Computed values

According to DFT-LDA, ZrTiCo2 intermetallic (space group No. 225) (-0.8% isotropic strain within the (111) plane) has a net moment of 0.00 μB/atom.
According to LAK, TiRu2Ni intermetallic (space group No. 123) has an energy of formation of -0.29 eV/atom.
At the SevenNet-0 (machine-learned potential) level, ZrNiAuSi2 (space group I-4m2) shows a bulk modulus of 163 GPa.
According to HSE06 hybrid DFT, M'-lutetium orthotantalate (-1% isotropic strain within the (100) plane) has a computed smallest direct gap of 5.978 eV.
At the DFT (PBEsol) level, rock-salt CaO (space group Fm-3m) (-3.6% biaxial strain in the (110) plane, other dimensions held) shows a hole mass (harmonic mean over directions) of 0.810 m_e, an energy relative to the unstrained cell of 35.43 meV/atom and a mean in-plane stress, positive in tension of -12.19 GPa.
At the BEEF-vdW level, C8H6N2O2Se4 (space group No. 2) (at 1.5 GPa) shows a hole mass (harmonic mean over directions) of 0.318 m_e.
At the HSEsol level, Ni2CuSn (space group Fm-3m) (-3% biaxial strain in the (111) plane) shows a density of states within about 0.2 eV of the Fermi level of 0.341 states/eV per atom, a mean Fermi velocity of 9.472 10⁵ m/s, an energy relative to the unstrained cell of 25.96 meV/atom and a mean in-plane stress, positive in tension of -11.35 GPa.
According to HSE06 hybrid DFT, delafossite copper indium oxide (space group No. 166) has a computed smallest direct gap of 2.647 eV and a hole mass (harmonic mean over directions) of 2.416 m_e.
According to HSEsol, AgCuGeS3 (space group No. 8) (-0.75% isotropic strain within the (001) plane) has a computed smallest direct gap of 0.626 eV.
Experimentally, NbSe2 (P-3m1) has a = 3.53, c = 6.29 Å (1T). Experimentally, NbSe2 (2H, P63/mmc) has a density of 6.3 g/cm³. According to r2SCAN+D3(BJ), 1T-niobium(IV) selenide has a lattice constant a of 3.481 Å, a lattice constant c of 6.239 Å, a density of 6.363 g/cm³ and a mean distance to the nearest neighbour of 2.598 Å.
According to r2SCAN meta-GGA, FeCo4Sn5 (space group P4/mmm) has a density of states within about 0.2 eV of the Fermi level of 0.352 states/eV per atom and a spin polarisation near the Fermi level of -24.03 %.
According to PET-MAD-S 1.6 (machine-learned potential), Al4NPAs2 (space group No. 115) has an elastic constant C44 of 69.40 GPa, a Poisson's ratio (Hill average) of 0.242, a Vickers hardness (empirical estimate) of 8.302 GPa, a longitudinal speed of sound in a polycrystal of 6.896 km/s, a transverse speed of sound in a polycrystal of 4.023 km/s and an elastic Debye temperature of 502.3 K.
At the DFT (PBEsol) level, SnPb2Si13 (space group P-42m) (on the lattice of SnGe2Si13) shows a shear modulus (Hill average) of 41.83 GPa, a Young's modulus (Hill average) of 110.7 GPa, an elastic constant C11 of 147.7 GPa, an elastic constant C12 of 82.87 GPa, an elastic constant C13 of 83.96 GPa and an elastic constant C33 of 144.8 GPa.
According to r2SCAN meta-GGA, Ba2CuNi3P8 (barium copper nickel phosphide) (space group No. 115) (-3.6% uniaxial strain parallel to [110]) has a computed band gap of 0.00 eV.
According to r2SCAN+D4, C2Cl3N (space group No. 36) (at 3 GPa) has a hole mass (harmonic mean over directions) of 1.820 m_e.
According to PET-OMat-S (machine-learned potential), Gd2Ni8GaGe (gadolinium nickel gallium germanide) (space group No. 71) has an energy of formation of -0.46 eV/atom.
At the DFT-LDA level, As2SSe2 (space group No. 166) shows a volume of 20.8 Å³/atom.
According to DFT (PBEsol), MnCsC3N3 (space group No. 225) (-2.25% uniaxial strain parallel to [111]) has a volume of 15.4 Å³/atom.
At the PET-OMat-S (machine-learned potential) level, Ca2Pt2Hg intermetallic (space group No. 71) shows an energy of formation of -0.81 eV/atom.
At the DFT-LDA level, Hg2Cd3SSe4 (space group No. 160) (remark: doubtful: it includes the strain energy of another functional's geometry) shows an energy of formation of -0.42 eV/atom.
According to DFT (PBEsol), U2RhTl8 intermetallic (space group No. 123) has a computed band gap of 0.00 eV.
According to PET-MAD-S 1.6 (machine-learned potential), Pb2Sn3HgTe6 (lead tin mercury telluride) (space group No. 12) has a lowest optical phonon at the zone centre (negative if imaginary) of 22.69 cm⁻¹.
According to rev-vdW-DF2, filled skutterudite Ru4CeSb12 has a volume of 24.8 Å³/atom.
At the MS2 level, tristrontium tungstate (space group No. 12) (+2% isotropic strain within the (010) plane) shows a mean electron mass of 0.96 m_e.